Calculations on SnCuAg2 (100) (space group P21/m) (4.9-Å-thick slab) with GGA-PBE yield a WF of 4.31 eV. Calculations on HgCd3STe3 (space group P3m1) with PBEsol+D3(BJ) (remark: doubtful: it includes the strain energy of another functional's geometry) yield a formation enthalpy of -0.26 eV per atom.